Calculated properties

DFT (PBE) run on Mo3W2Si3 [Ibam, orthorhombic], bismuth dopant on a silicon site (next to 4 Mo, 2 Si and 4 W), with 8.33% bismuth finished: electronic density of states near the Fermi level (within about 0.4 eV) = 0.624 states/eV per atom
PBE+D3(BJ) run on ZnSiS3 [R3m, rhombohedral] finished: formation enthalpy = -0.56 eV per atom
PET-OMAD-S (machine-learned potential) run on Sr2PH(11-20) slab [P3m1, trigonal], 6.6 Å slab finished: surface energy σ = 0.60 J m⁻²
DFT (PBE) run on vacancy-ordered double perovskite PtCs2I6(111) slab, 13.0 Å slab finished: E_vac − E_CBM = 4.59 eV
DFT-LDA run on NbTaLiNaO6 [R3, rhombohedral] finished: atomic volume = 11.0 A^3/atom
r2SCAN meta-GGA run on Re2BiCsO8 [P-3m1, trigonal] (remark: doubtful) finished: formation enthalpy = -1.55 eV per atom
GFN1-xTB (tight binding) run on W3Se5S, nanosheet finished: computed bandgap = 2.07 eV
GLLB-SC run on ordered Mg0.5Cd0.5Cl2 [C2/m, monoclinic], nanosheet, 1 ML finished: computed bandgap = 6.79 eV
DFT (PBEsol) run on TaNbN2 [P-6m2], Hf substituting for Ta, 1 in 9 finished: substitution energy E_sub = -1.03 eV
DFT (PBE) run on La4Ti3O12 [R-3], Zr substituting for La (6-fold site), 1 in 8 finished: lattice parameter a = 5.565 Å, lattice constant c = 26.32 Å, ⟨dNN⟩ (dopant site, 6-fold coordination) = 2.155 Å, per-atom volume change ΔV/V0 = -1.355 %
r2SCAN meta-GGA run on ordered SrSe0.5S0.5 [P4/mmm, tetragonal], antimony dopant on a selenium site, 1 out of 8 finished: total spin magnetic moment of the cell = 1 Bohr magnetons, largest on-site spin moment = 0.286 Bohr magnetons
r2SCAN meta-GGA run on GaAuLi2(110) slab [F-43m, cubic], 8.7 Å slab finished: work function Φ = 3.92 eV